Simulation summary

Calculations on a C atom (in C2F3O2; bonded to 2 O and C) of reacted CF3COOH (split into C2F3O2 (on Ti) and H (on N)) on pristine TiN (100) facet (at a coverage of 0.86/nm²) with r2SCAN on r2SCAN+rVV10 geometries (remark: other products may be lower) yield an initial-state Bader charge of C (no core hole) of 1.76 e, a QTAIM charge of C in the presence of the core hole, including the hole's charge of 0.44 e and a core-hole-induced increase in the adsorbate's Bader electron count (overestimates CT) of 1.06. Calculations on a C atom (in C4H10Al; bonded to 2 H, C and Al; one of 2 alike) of the adsorbed product of the step N-H* + AlEt3 → N-AlEt2* + C2H6 on (0001)-oriented β-Si3N4 with surface concentrations of 6.0 × 10¹⁴ NH2/cm² and 6.0 × 10¹⁴ NH/cm² (at a coverage of 0.67/nm²) with r2SCAN on r2SCAN+rVV10 geometries (remark: the product may have lower forms) yield an initial-state Bader charge of C (no core hole) of -0.56 e, a QTAIM charge of C in the presence of the core hole, including the hole's charge of -1.29 e, a core-hole-induced increase in the adsorbate's Bader electron count (overestimates CT) of 0.15 and a spread of the C 1s initial-state shifts across like atoms (highest minus lowest) of 0.14 eV. Calculations on a C atom (in C12H29HfN3; bonded to 2 H, N and C; one of 5 alike) of the adsorbed product of the step O-Hf(NEt2)3* + H → O-Hf(NEt2)2(NEtCHMe)* + H2 (earlier: Hf(NEt2)4 binds at O-H and loses NEt2 as HNEt2) on (101)-oriented α-cristobalite SiO2 with a single-silanol surface concentration of 4.9 × 10¹⁴ cm⁻² (at a coverage of 0.61/nm²) with r2SCAN on r2SCAN+rVV10 geometries (remark: the product may have lower forms) yield an initial-state Bader charge of C (no core hole) of 0.38 e, a QTAIM charge of C in the presence of the core hole, including the hole's charge of -0.73 e, a core-hole-induced increase in the adsorbate's Bader electron count (overestimates CT) of 0.10 and a spread of the C 1s initial-state shifts across like atoms (highest minus lowest) of 0.18 eV. With r2SCAN on r2SCAN+rVV10 geometries, we obtain for a C atom (bonded to 3 H and N; one of 6 alike) of intact adsorbed ZrCp(NMe2)3 on O(2×1)/Mo(110) with threefold-hollow adsorption at θ_O = 0.5 (at a coverage of 0.89/nm²) (remark: at best metastable, as a reacted form is lower) an initial-state Bader charge of C (no core hole) of 0.30 e, a QTAIM charge of C in the presence of the core hole, including the hole's charge of -0.81 e, a core-hole-induced increase in the adsorbate's Bader electron count (overestimates CT) of 0.52 and a spread of the C 1s initial-state shifts across like atoms (highest minus lowest) of 0.48 eV. With r2SCAN on r2SCAN+rVV10 geometries, we obtain for a C atom (bonded to H, 2 C and Sr; one of 10 alike) of gaseous bis(cyclopentadienyl)strontium (SrCp2) (isolated molecule) an initial-state Bader charge of C (no core hole) of -0.26 e, a QTAIM charge of C in the presence of the core hole, including the hole's charge of -1.27 e and a spread of the C 1s initial-state shifts across like atoms (highest minus lowest) of 0.06 eV. Calculations on a C atom (bonded to H, N and C, and to Hf of the surface) of intact adsorbed pyrrole on hydroxylated m-HfO2(-111) slab with 2.3 singly coordinated and 2.3 bridge-bonded OH groups per nm² of surface (at a coverage of 0.76/nm²) with r2SCAN on r2SCAN+rVV10 geometries yield an initial-state Bader charge of C (no core hole) of 0.12 e, a QTAIM charge of C in the presence of the core hole, including the hole's charge of -0.85 e and a core-hole-induced increase in the adsorbate's Bader electron count (overestimates CT) of 0.15. Calculations on a C atom (in CO; bonded to O, and to 3 Ru of the surface) of the adsorbed product of the step Ru(dmbd)(CO)3 → Ru(dmbd)(CO)2* + CO* (dmbd = 2,3-dimethylbutadiene) on clean (0001) surface of ruthenium (at a coverage of 0.99/nm²) with r2SCAN on r2SCAN+rVV10 geometries (remark: the product may have lower forms) yield an initial-state Bader charge of C (no core hole) of 0.62 e, a QTAIM charge of C in the presence of the core hole, including the hole's charge of -0.07 e and a core-hole-induced increase in the adsorbate's Bader electron count (overestimates CT) of 1.16. Calculations on a C atom (bonded to 3 H and C; C-C 1.52 Å) of intact adsorbed AlMe2(OiPr) on pristine surface of amorphous InGaZnO4 (at a coverage of 0.86/nm²) with r2SCAN on r2SCAN+rVV10 geometries (remark: one small patch, and a learned potential made the glass) yield an initial-state Bader charge of C (no core hole) of -0.03 e, a QTAIM charge of C in the presence of the core hole, including the hole's charge of -1.11 e and a core-hole-induced increase in the adsorbate's Bader electron count (overestimates CT) of 0.11. Calculations on a C atom (bonded to H, 2 C and Ru, and to Ir of the surface) of intact adsorbed RuCp2 on 0.25 ML O(fcc)/Ir(111)-(2×2) (at a coverage of 0.98/nm²) with r2SCAN on r2SCAN+rVV10 geometries (remark: partly dissociated, with a bond stretched by over 18%) yield an initial-state Bader charge of C (no core hole) of -0.15 e, a QTAIM charge of C in the presence of the core hole, including the hole's charge of -1.02 e and a core-hole-induced increase in the adsorbate's Bader electron count (overestimates CT) of 0.65. Calculations on C_i diffusion in Al2Cu in I4/mcm, No. 140 (at the highest-energy saddle point for 3D diffusion, C coordinated by 2 Al and 2 Cu) with r2SCAN meta-GGA yield a partial charge on carbon from Bader analysis of -1.93 e and a Bader atomic volume of carbon of 14.5 Å3. Calculations on a C atom (bonded to 3 H and C; one of 8 alike) of intact adsorbed Ti(OiPr)4 on bare α-Al2O3(0001) (coverage 0.73 per nm²) with r2SCAN on r2SCAN+rVV10 geometries yield an initial-state Bader charge of C (no core hole) of -0.01 e, a QTAIM charge of C in the presence of the core hole, including the hole's charge of -1.11 e, a core-hole-induced increase in the adsorbate's Bader electron count (overestimates CT) of 0.13 and a spread of the C 1s initial-state shifts across like atoms (highest minus lowest) of 0.60 eV. Calculations on a C atom (in C4F5; bonded to 2 F and C; 1.1 Å above the adsorbate-free surface's top heavy atom) of reacted hexafluorobutadiene (split into C4F5 (on Si) and F (on Si)) on Si(100)-(2×1), with one OH and one H on each dimer, and every OH on the same side of the row (coverage 0.85 per nm²) with r2SCAN on r2SCAN+rVV10 geometries (remark: other products may be lower; less sure, as electrons probably drifted into a level that the hole pulls down) yield a QTAIM charge of C in the presence of the core hole, including the hole's charge of 0.24 e and a core-hole-induced increase in the adsorbate's Bader electron count (overestimates CT) of 0.35. Calculations on a C atom (bonded to 2 H and 2 C; C-C 1.50 to 1.52 Å) of gaseous (1,5-cyclooctadiene)(ethylcyclopentadienyl)iridium (Ir(EtCp)(cod)) (single molecule in vacuum) with r2SCAN on r2SCAN+rVV10 geometries yield an initial-state Bader charge of C (no core hole) of 0.04 e and a QTAIM charge of C in the presence of the core hole, including the hole's charge of -1.10 e. Calculations on a C atom (bonded to 3 H and Al, and to Al of the surface) of intact adsorbed AlMe3 on pristine AlN (10-10) facet (at a coverage of 1.08/nm²) with r2SCAN on r2SCAN+rVV10 geometries (remark: at best metastable, as a reacted form is lower) yield an initial-state Bader charge of C (no core hole) of -0.92 e, a QTAIM charge of C in the presence of the core hole, including the hole's charge of -1.46 e and a core-hole-induced increase in the adsorbate's Bader electron count (overestimates CT) of 0.16. Calculations on a C atom (bonded to 3 H and C; one of 2 alike) of intact adsorbed acetone on pristine RuAl (110) facet (at a coverage of 1.00/nm²) with r2SCAN on r2SCAN+rVV10 geometries yield an initial-state Bader charge of C (no core hole) of 0.00 e, a QTAIM charge of C in the presence of the core hole, including the hole's charge of -1.09 e and a core-hole-induced increase in the adsorbate's Bader electron count (overestimates CT) of 0.52. Calculations on a C atom (bonded to N, and to 3 Cu of the surface) of intact adsorbed CN on clean (111) surface of copper (at a coverage of 1.14/nm²) with r2SCAN on r2SCAN+rVV10 geometries yield an initial-state Bader charge of C (no core hole) of 0.52 e, a QTAIM charge of C in the presence of the core hole, including the hole's charge of -0.41 e and a core-hole-induced increase in the adsorbate's Bader electron count (overestimates CT) of 0.79. Calculations on a C atom (in C6H18HfN3; bonded to 3 H and N; one of 6 alike) of the adsorbed product of the step Hf(NMe2)4 → Hf(NMe2)3* + NMe2* on unfunctionalized (0001) face of hexagonal La2O3 (at a coverage of 0.83/nm²) with r2SCAN on r2SCAN+rVV10 geometries (remark: the product may have lower forms) yield an initial-state Bader charge of C (no core hole) of 0.38 e and a spread of the C 1s initial-state shifts across like atoms (highest minus lowest) of 0.69 eV. With r2SCAN on r2SCAN+rVV10 geometries, we obtain for a C atom (bonded to 2 H and 2 C; the lower in binding energy of 2 such) of gaseous butanethiol (BuSH) (single molecule in vacuum) an initial-state Bader charge of C (no core hole) of 0.08 e and a QTAIM charge of C in the presence of the core hole, including the hole's charge of -1.05 e. Calculations on a C atom (in CH3; bonded to 3 H, and to 3 Co of the surface; one of 2 alike) of reacted AlMe3 (split into CH3Al (on Co) and 2 × CH3 (on Co)) on clean (0001) surface of cobalt (at a coverage of 1.19/nm²) with r2SCAN on r2SCAN+rVV10 geometries (remark: other products may be lower) yield an initial-state Bader charge of C (no core hole) of -0.44 e, a QTAIM charge of C in the presence of the core hole, including the hole's charge of -1.24 e, a core-hole-induced increase in the adsorbate's Bader electron count (overestimates CT) of 0.66 and a spread of the C 1s initial-state shifts across like atoms (highest minus lowest) of 0.06 eV. Calculations on a C atom (bonded to 2 H, O and C; one of 4 alike) of intact adsorbed Si(OEt)4 on pristine NiAl (110) facet (at a coverage of 1.08/nm²) with r2SCAN on r2SCAN+rVV10 geometries (remark: partly dissociated, with a bond stretched by over 18%; the hole is probably overscreened in this small cell) yield a QTAIM charge of C in the presence of the core hole, including the hole's charge of -0.56 e and a core-hole-induced increase in the adsorbate's Bader electron count (overestimates CT) of 0.49. With r2SCAN on r2SCAN+rVV10 geometries, we obtain for a C atom (bonded to N and 2 C) of intact adsorbed aniline on hydroxylated wurtzite ZnO(0001), with 5.6 bridging OH per nm² (coverage 0.92 per nm²) (remark: the slab has an unscreened polarization field; a bond of the surface opens) an initial-state Bader charge of C (no core hole) of 0.35 e, a QTAIM charge of C in the presence of the core hole, including the hole's charge of -0.83 e and a core-hole-induced increase in the adsorbate's Bader electron count (overestimates CT) of 0.21. With r2SCAN meta-GGA, we obtain for a pair made of B at the Si position and a C vacancy defect (BSi–VC) in 4H-CSi in P6_3mc, No. 186 (4H polytype, +1 charge state, C site with 4 Si neighbors at 1.88–1.90 Å and Si site with 4 C neighbors at 1.89–1.90 Å) (remark: the vacancy's electrons may be shared out unevenly) a C Bader charge (mean of 3 atoms, 2.1 Å from defect centre) of -2.62 e, a Si Bader charge (mean of 3 atoms, 2.6 Å from defect centre) of 2.17 e, a C Bader charge (mean of 6 atoms, 3.3 Å from defect centre) of -2.69 e and a Si Bader charge (mean of 3 atoms, 3.7 Å from defect centre) of 2.72 e. With r2SCAN on r2SCAN+rVV10 geometries, we obtain for a C atom (bonded to O and 3 C; one of 2 alike) of gaseous bis(1-dimethylamino-2-methyl-2-propoxo)tin (Sn(dmamp)2) (single molecule in vacuum) an initial-state Bader charge of C (no core hole) of 0.63 e, a QTAIM charge of C in the presence of the core hole, including the hole's charge of -0.49 e and a spread of the C 1s initial-state shifts across like atoms (highest minus lowest) of 0.10 eV. With r2SCAN (VASP), we obtain for C replacing P at the coherent twin interface with (111) twin plane in GaP in F-43m, No. 216 (ortho-twin, in the -1 charge state) a carbon Bader net charge at the nearest site to the fault plane of -1.3 e, a minimum C–Ga separation for the site nearest the fault plane of 2.036 Å, a distance of the C atom from its nominal position when occupying the site nearest the fault plane of 0.00 Å, a net atomic charge of C from Bader analysis, far from the fault of -1.3 e, a d_min(C–Ga) far from the fault of 2.036 Å and an off-center displacement of C far from the fault of 0.01 Å.